Within r2SCAN, amorphous Zn0.58Ga0.26Sn0.16Ox (remark: a learned potential made the glass) is found to have a static k value of 12.6.

Within r2SCAN with HSE06's shift, amorphous Zn78Mg22 oxide (remark: a learned potential made the glass) is found to have a refractive index (633 nm) of 1.981.

Within r2SCAN+rVV10, amorphous arsenic-sulfur (50 at.% As and 50 at.% S) (remark: a learned potential made the glass) is found to have a mass density (ρ) of 3.374 g/cm^3, an elastic modulus of 15.5 GPa, an average coordination number of 2.50, an average bond distance of 2.325 angstrom and a formation energy of -0.0377 eV atom⁻¹.

Within r2SCAN+rVV10, amorphous As35Sb31Se21Te13 (remark: a learned potential made the glass) is found to have a mass density (ρ) of 5.355 g/cm^3, an elastic modulus of 23.2 GPa, an average coordination number of 2.76, an average bond distance of 2.658 angstrom and a formation energy of 0.0146 eV atom⁻¹.

Within r2SCAN with HSE06's shift, amorphous Zn0.43Si0.3In0.19Al0.08Ox (remark: a learned potential made the glass) is found to have a refractive index (633 nm) of 1.778.

Within r2SCAN, amorphous zinc tin oxide (Zn0.78Sn0.22O1.22) (remark: a learned potential made the glass) is found to have a static k value of 13.7.

amorphous Ge5Se74Te21 was studied in r2SCAN+rVV10 (remark: a learned potential made the glass), where its mass density (ρ) equals 4.612 g/cm^3, its elastic modulus equals 14.1 GPa, its average coordination number equals 2.15, its average bond distance equals 2.470 angstrom and its formation energy equals 0.0592 eV atom⁻¹.

amorphous aluminum barium oxynitride (Al0.7Ba0.3O0.822N0.352) was studied in r2SCAN+rVV10 (remark: a learned potential made the glass), where its mass density (ρ) equals 4.002 g/cm^3, its elastic modulus equals 93.9 GPa, its average cation coordination equals 4.89, its average bond distance equals 2.248 angstrom and its formation energy equals -2.59 eV atom⁻¹.

Within r2SCAN with HSE06's shift, amorphous aluminum boron oxynitride (Al0.77B0.23O1.091N0.273) (remark: a learned potential made the glass) is found to have a calculated Tauc optical gap of 5.49 eV and a refractive index (633 nm) of 1.724.

amorphous B0.53Mg0.47Ox was studied in r2SCAN with HSE06's shift (remark: a learned potential made the glass), where its calculated Tauc optical gap equals 6.30 eV and its refractive index (633 nm) equals 1.588.

Within r2SCAN+rVV10, amorphous hafnium oxynitride (HfO0.878N0.748) (remark: a learned potential made the glass) is found to have a mass density (ρ) of 9.775 g/cm^3, an elastic modulus of 155 GPa, an average cation coordination of 5.84, an average bond distance of 2.127 angstrom and a formation energy of -2.75 eV atom⁻¹.

amorphous Si20Ge13S67 was studied in a learned potential, where its mass density (ρ) equals 1.841 g/cm^3, its number density equals 30.34 atoms/nm³ and its average coordination number equals 2.678.